Calculated properties

| Crystal | Space group | Method | Volume [Å³/atom] |
|---|---|---|---|
| Cu<sub>9</sub>InSnSb | P4mm, no. 99 | DFT-PBE | 15 |
| FeCoNi | P3m1, no. 156 | DFT-PBEsol | 11 |